DFT results

| compound | space group | functional | E_f [eV per atom] |
|---|---|---|---|
| Ru2ZnSi2 | I4/mmm | r²SCAN | -0.3 |
| Mn2O3(OH) | P2_1/m | r2SCAN+U | -1.7 |
| CNSF3 | Cmc2_1 | r2SCAN+D4 | -0.7 |
| CsMg3HgBi3 | Pmm2 | r2SCAN+rVV10 | -0.4 |
| BaSr2Ca4Hg | P4/mmm | r²SCAN | -0.1 |
| Ba2SeBr3 | P-1 | rev-vdW-DF2 | -2.1 |
| Ca3Be4(N3)2N4 | P4 | GGA-PBE | -0.6 |
| AcNpO4 | C2/c | r²SCAN | -3.6 |